Crystal  Symmetry  Theory  Result
CeReB4  Pbam  r²SCAN  mean Bader charge (Ce) 1.58 e; mean Bader charge (Re) 0.36 e; mean Bader charge (B) -0.49 e
Hf2PdPt  Amm2  r²SCAN  mean Bader charge (Hf) 1.76 e; mean Bader charge (Pd) -1.55 e; mean Bader charge (Pt) -1.97 e